polar orthorhombic (Pca21) Hf0.5Zr0.5O2 with Ge on 6.25% of the cation sites (in-plane cell vectors of the polar phase's (001) plane scaled by -2% biaxial strain, own orientation of lowest energy, one special quasi-random Hf15Zr15Ge2O64 cell) was studied in PBEsol (remark: not checked against measurements), where its energy relative to the polar Pca21 film equals -10.4 meV per formula unit.
Within HSE06 on r2SCAN geometries, a Zn atom (bonded to 3 O; to 4 O without the defect; 3.86 Å from the defect) at interstitial H (charge -1; as a hydroxyl; nearest metals Ga at 2.4 Å, Zn at 2.5 Å, Zn at 2.5 Å, In at 2.6 Å and In at 3.1 Å) in low-density a-InGaZnO4 (ρ = 5.24 g/cm³) (remark: such values missed their lab check; a learned potential made the glass; metals trap two of the electrons, and in HSE06 such forms are almost never as stable as charge +1; includes a lasting rearrangement of the glass) is found to have a quadrupole coupling C_Q of ⁶⁷Zn of -16.4 MHz.
Within PBE0-D3(BJ)//ωB97X-D3(BJ), gas-phase HCl activation by W(CO)5 through oxidative addition to yield WHCl(CO)5 (remark: the same calculation in ωB97M-V missed its lab check on activation energies) is found to have an activation enthalpy at 298 K (from separated reactants, singlet path) of -27.0 kJ/mol.
Within LAK on r2SCAN geometries, an O atom (bonded to 3 In; to 4 In without the defect; 2.19 Å from the defect) at an O vacancy (charge 0; the missing O was bonded to 3 In; nearest metals In at 1.3 Å, In at 1.9 Å, In at 2.5 Å, In at 3.6 Å and In at 3.6 Å) in amorphous multicomponent oxide with In, Ga and Zn cations in a mole ratio of 10:1:1 (remark: such values missed their lab check; a learned potential made the glass; includes a lasting rearrangement of the glass) is found to have a quadrupole coupling C_Q of ¹⁷O of 5.11 MHz.
the gas-phase dissociative ionization e⁻ + AlH2(NMe2) → AlH(NMe2)⁺ + H + 2 e⁻ was studied in ωB97M-V//ωB97X-D3(BJ) (remark: not checked against measurements), where its thermochemical threshold energy at 0 K equals 10.26 eV.
Within r²SCAN, the (Al(Si) + H(i)) complex in beta-Si3N4 (No. 176) (charge 0, atom: Al with 4 N at 1.80 to 1.92 Å, part of the defect) is found to have a Bader charge of Al (ground state) of 2.42 e.
Within DD-PBE0 on r2SCAN+rVV10 geometries, perovskite SrTiO3 with 1 Sc for Ti and 1 interstitial H in 8 formula units (lowest arrangement found, stress-free, space group P1) (remark: not checked against measurements) is found to have a computed band gap of 3.54 eV.
Within rev-vdW-DF2, Ir(CO)2* on Si-terminated IrSi(011) (setting with b < a < c) is found to have a shortest bond from adsorbate Ir to surface Si of 2.33 Å, a shortest bond from adsorbate Ir to surface Ir of 2.79 Å, a longest Ir-C bond length within the adsorbate of 1.89 Å and a C-O bond length within the adsorbate of 1.16 Å.